Simulation summary

When K3LaCl6 [Fm-3m, no. 225] is calculated with r²SCAN, the V/N is 37 A^3/atom. We ran PBE0 on ScIn2AlN4 [C2, no. 5] (remark: doubtful: it includes the strain energy of another functional's geometry) and found that its configurational energy (Pmmm ordering taken as zero) is -23.65 meV per atom. We ran rSCAN on CsPbI3 [I4/mcm, no. 140] (+1.2% [100] uniaxial strain) and found that its electron effective mass is 0.19 m0. We ran PBE+D3 on LaCeCu2Sn2 [P-3m1, no. 164] and found that its highest spin magnetic moment among all atomic sites is 0.760 μ_B. When FeNi [R-3m] is calculated with GGA-PBEsol, the ΔHf is 0.0 eV per atom. When chalcopyrite ZnGeAs2 [I-42d] (-2% uniaxial strain along [001]) is calculated with GGA-PBE, the strain-induced change in total energy is 1.972 meV per atom and the uniaxial stress (+ tensile, − compressive) is -1.298 GPa. We ran r2SCAN+D3(BJ) on PbGeAs2 [R3m] (remark: doubtful: it includes the strain energy of another functional's geometry) and found that its ΔHf is 0.1 eV per atom. When Pb2SnRuO6 [P4/mmm, no. 123] (9 GPa) is calculated with GGA-PBEsol (remark: doubtful), the highest spin magnetic moment among all atomic sites is 0.691 μ_B. We ran GW (G0W0 from PBEsol) on anatase TiO2 (-1% [110] uniaxial strain) and found that its computed lowest direct bandgap is 4.078 eV. In experiments on unstrained TiO2 (anatase, I41/amd), the smallest direct gap is 3.5 eV. We ran GGA-PBE on TlPbI2Br [P4/mmm, no. 123] and found that its V/N is 48 A^3/atom. We ran PET-OMAD-S (machine-learned potential) on MgZnO2 [R3m, no. 160] ((10-10)-plane biaxial strain: -1.5%) (remark: without LO-TO splitting) and found that its highest Γ-point phonon frequency is 547 cm-1. We ran GFN1-xTB (tight binding) on Ga2AlAs3 [Imm2, no. 44] (+2% [010] uniaxial strain) and found that its frequency of the lowest Γ-point optical mode (negative values denote imaginary frequencies) is 61.75 cm-1. We ran GFN1-xTB (tight binding) on InGaAlP3 [Imm2, no. 44] (remark: without LO-TO splitting) and found that its highest Γ-point phonon frequency is 379 cm-1. We ran GGA-PBE on rock-salt SiC [Fm-3m, no. 225] (remark: doubtful: it includes the strain energy of another functional's geometry) and found that its ΔE relative to P63mc (form 1) is 770.5 meV per atom. When TiSi [Cmmm, no. 65] is calculated with RPBE, the D(E) averaged from about 0.2 eV below to about 0.2 eV above EF is 0.595 states/eV per atom. When CdCl2 [R-3m, no. 166] ((0001)-plane biaxial strain: +3%) is calculated with PBE+D3(BJ), the strain-induced change in total energy is 8.657 meV per atom and the mean biaxial stress (tension positive) is 1.785 GPa.